First-principles data

Q: What does HSE12s give for a neutral lithium interstitial defect (Liᵢ) in Ga₄NAs₃ (space group Amm2) (32-atom cell)?
A: The D(E) averaged from about 0.4 eV below to about 0.4 eV above EF is 0.076 states/eV per atom.

Task: estimate the DFT-r2SCAN result for the (100) surface plane of strontium ruthenium silicide SrRuSi₃ (space group I4mm) (4.2 Å film).
Answer: work function φ 3.67 eV

Q: What does DFT-HSE06 give for the (100) surface plane of potassium scandium ruthenium oxide KScRu₂O₆ (space group Imm2) (8.4 Å film)?
A: The magnetic moment per atom is 0.40 μB/atom.

Task: estimate the DFT-PBEsol result for germanium at the cobalt position (Ge_Co) in Ta-Co compound Ta₂Co (space group I4/mcm) (1 in 8).
Answer: D(E) averaged from about 0.4 eV below to about 0.4 eV above EF 0.929 states/eV per atom

Q: What does DFT-HSE06 give for the (110) surface plane of MgHg₂SSe₂ (space group Cmc2₁) (12.6 Å film)?
A: The CBM depth below vacuum is 4.29 eV.

Q: What does DFT-HSE06 give for lanthanum at the calcium position (La_Ca) in Sr-Ca-Cu compound Sr₂CaCu₂ (space group P4/mbm) (1 in 6)?
A: The D(E) averaged from about 0.4 eV below to about 0.4 eV above EF is 0.577 states/eV per atom.

Task: estimate the r2SCAN+SOC result for a neutral barium vacancy (V_Ba) in BaTeI (space group C2/m) (30-atom cell, from the pure elements) (remark: doubtful: it includes the strain energy of another functional's geometry).
Answer: E_form 5.64 eV

Q: What does PBEsol+DMFT give for a neutral palladium vacancy (V_Pd) (next to 4 Mn and 8 Pd) in Mn-Co-Pd compound MnCoPd₆ (space group P4/mmm) (32-atom cell)?
A: The largest screened d-shell local moment in the paramagnetic phase is 4.183 μB and the largest instantaneous d-shell magnetic moment is 4.255 μB.